When Ge4S2TeSe (space group Pm) (1/1 superlattice) is calculated with rVV10, the electron effective mass m* is 0.29 m_0.

We ran LDA on an isolated sheet of carbon (two monolayers in the same orientation, carbon above carbon) (remark: doubtful) and found that its E_vac − EF is 4.5 eV.

We ran PBEsol on Sn2GeSiO8 (space group Cmmm) and found that its directional harmonic mean hole mass ⟨1/mh*⟩⁻¹ is 1.364 m_0.

When La2ScAlO6 (space group P4/mmm) (1 + 1 superlattice) is calculated with PBE, the formation energy from the elements is -3.3 eV/atom.